First-principles data

compound; space group; case; theory; remark; result
beta-Ga2O3; -; (Be_{Ga} + Fe_{Ga}) complex, charge 0, at a 6-fold site of Ga and a 4-fold site of Ga, C1 symmetry, local vibrational mode: the highest of 2; PBEsol at r2SCAN's lattice; its lab check passed, but had no case like this; harmonic vibrational frequency 891 cm⁻¹
cubic ScAl; Pm-3m; Ag diffusing by the vacancy mechanism, occupying the Al lattice site, associated with a missing Al atom; r²SCAN; "not checked against measurements; the whole cell distorts, so it may depend on the cell's size; an upper bound; activation energies built on it missed their lab check"; "3D migration barrier 2.71 eV; maximum saddle-point energy of the dopant-moving jumps, with the lowest dopant–vacancy pair as zero 2.33 eV"
bond scission in SiBrCl2* yielding SiCl2* + Br* on Si-terminated HfSi(210) (axes chosen so that b < c < a); -; -; harmonic transition-state theory on rev-vdW-DF2; this method missed its lab check on barriers; "log10 k_fwd (s⁻¹) at 200 °C 12.1; log10 k_fwd (s⁻¹) at 300 °C 12.2; log10 k_fwd (s⁻¹) at 400 °C 12.2; base-10 logarithm of the per-site reverse rate constant in s⁻¹ at 300 °C and unit coverages 9.3"
the gas-phase dissociation Sc(NMe2)2(OH) → Sc(NMe2)(OH) + NMe2; -; -; r2SCAN-D4//ωB97X-D3(BJ); not checked against measurements; bond strength (BDE, 0 K) 3.51 eV
Si_2Ge≡Ge• dangling bond with added F, near the SiO2/relaxed Si0.5Ge0.5(001) interface; -; Si0.5Ge0.5 side of interface 2, d = 0.6 Å; HISS; "one site in one model; the site was built around H, so may be tight; a lower structure may be missing; not checked against measurements"; "defect passivation energy with a reservoir of F2 molecules and a mid-gap Fermi level in Si0.5Ge0.5 (negative for an exothermic reaction) -4.02 eV; passivation energy using HF, liberating 1/2 H2, negative when exothermic, with EF at gap centre of Si0.5Ge0.5 -0.98 eV"
Ga_As near the interface of Al2O3-capped, cation-terminated In0.5Ga0.5As(001); -; in In0.5Ga0.5As, 0.7 Å from Al2O3/In0.5Ga0.5As interface 2, lower cation-terminated In0.5Ga0.5As(001) face, site coordinated by 2 Ga and 2 In; HISS; "one site in one model; includes a wider rearrangement of the stack; the defect moves or rebonds away from this site; not converged with the cell's size; the same calculation in HSE06 missed its lab check"; (+2/0) charge transition level above the VBM of In0.5Ga0.5As 0.70 eV
Cl solute at the Σ19(331)[1-10] STGB in fcc Cu; -; substitutional at Cu site, 0.9 solute atoms/nm²; LAK + Landauer transport; "the same calculation in r2SCAN missed its lab check on pure metals' clean boundaries; may not be converged"; "increase in resistance-area product over the clean boundary 0.125 fΩ m²; RA product 0.389 fΩ m²; mean electron reflectivity 31.0 %; Landauer G/A 0.7966 ×10¹⁵ S/m²"
perovskite SrZrO3 with 1 La_Sr and 1 Na_Sr substitutions in 8 formula units; -; minimum-energy configuration among those sampled, fully optimized, Pm symmetry, a ≤ b ≤ c in pseudocubic notation, monodomain, clamped-cell response at 0 K; GGA-PBEsol; "the same calculation in r2SCAN+rVV10 missed its lab check; the cell is polar, so this may be a frozen ferroelectric's response"; "mean static dielectric constant ε0 36.9; static dielectric tensor component εaa 36.8; static permittivity in the b direction 37.2; static permittivity εc 36.8"
surface reaction WO2Cl2(ad) → WOCl2(ad) + O(ad) on the Si termination of tetragonal WSi2(112) in the presence of preadsorbed Si (14.5 atoms per nm²); -; supercell area of 1.24 nm²; RPBE//rev-vdW-DF2; "the saddle has no imaginary mode on a rigid slab; the search may have missed a lower arrangement of the layer; the saddle is mainly another motion than the bond's breaking"; "transition-state energy relative to the gas-phase reactant -0.12 eV; transition-state destabilization relative to the clean surface, both energies referenced to the gas (positive = less stable) 0.16 eV"
Ti-alloyed polar Pca2₁ Hf0.5Zr0.5O2 with Ti on 12.5% of cation sites; -; uniform cation-plane-crossing switching path through Pbcm (oxygen crosses), (111) film, ε_biax = -2%, one quasirandom Hf14Zr14Ti4O64 cell; LDA; "the same calculation in r2SCAN+rVV10 missed its lab check; real films switch at far lower fields"; "intrinsic coercive field from the maximum slope of the switching path, forward 13.6 MV/cm; homogeneous-switching coercive field from the path's steepest slope, backward 13.3 MV/cm"
amorphous Ga-Zn oxide (Ga:Zn = 1:5); -; "Ga atom (bonded to 4 O; 2.66 Å from the defect) at an O vacancy holding two H (charge 0; as two H on metals; the missing O was bonded to 1 Ga and 3 Zn; nearest metals Zn at 1.6 Å, Ga at 2.0 Å, Zn at 2.2 Å, Zn at 2.3 Å and Ga at 3.3 Å)"; r²SCAN; "not checked against measurements; a learned potential made the glass; with the core hole its sign may differ"; "initial-state ΔBE(Ga 1s) vs. the Ga mean in the defect-free film -0.19 eV; change in the atom's initial-state Ga 1s binding energy on introducing the defect -0.12 eV"
rutile-phase GeO2 (space group P42/mnm) with 2.08% of the Ge atoms replaced by Ta (7.5×10²⁰ cm⁻³); -; periodic charge-neutral doping, pristine r2SCAN lattice constants, SOC not included; LAK on r2SCAN geometries; "not checked against measurements; dopant states pin the Fermi level, so the carrier count is an estimate"; "percentage contribution of tantalum to the conduction band minimum (CBM) 5.0 %; energy of the minority-spin conduction band edge relative to the majority-spin edge 0.022 eV"
θ-Al2O3; C2/m; (F_{O} + Ga_{Al}) complex, charge 0, spin 1/2, on the Al site with 4 O at a mean 1.77 Å and the O site with 3 Al at a mean 1.83 Å, about Cs symmetry, nucleus: Ga with 3 O at 1.87 to 1.89 Å, part of the defect and with the most spin; DD-PBE0 on HSE06 geometries; this charge is never the stable one; "nuclear quadrupole coupling constant (NQCC) of gallium-69 14.7 MHz; spin-up minus spin-down electron count in the atom's Voronoi cell 0.463 electrons"
the aqueous cleavage of the Si-C bond of Si(OH)2-CH2 in the ring Si(OH)2CH2(SiH2CH2) (a cluster model of SiC or SiCO) by F⁻; -; 3 further explicit waters, etchant at 1 mol/L, associative path; ωB97M-V/C-PCM//B3LYP-D4; this method missed its lab check; "reactant-complex free energy at 25 °C, referenced to the free reactants 14.1 kJ/mol; activation free energy from the separated reactants to the first transition state (Si–F bond formation) at 25 °C 44.4 kJ/mol; free energy ΔG of the reaction intermediate referenced to infinitely separated reactants (adduct, 25 °C) 36.3 kJ/mol; ΔG of TS2 vs. separated reactants (Si–C cleavage + H transfer, 25 °C) 64.1 kJ/mol; relative free energy of the product complex (PC) at 25 °C, with the sum of the isolated reactants set to zero -134.1 kJ/mol"
SnF4(001); -; reaction Sn(THF)* + 4 F* → Sn vacancy + SnF4(THF)(g) at a top Sn atom (originally bonded to 6 F), 1.65 nm² cell; r2SCAN+rVV10; not checked against measurements; desorption energy of the etching product 4.81 eV
clean GaSb(110); -; "reaction Bi(CH3)3(g) → Bi(CH3)2* + CH3* (dissociative adsorption; Bi(CH3)2 goes to the Sb atom and CH3 to the Ga atom) at two bonded surface atoms (bare Ga and bare Sb), 1.58 nm² cell"; RPBE//r2SCAN+rVV10; not checked against measurements; "energy of adsorption before reaction, with negative values for bound states 0.07 eV; E(product) − E(separated reactants) -0.41 eV"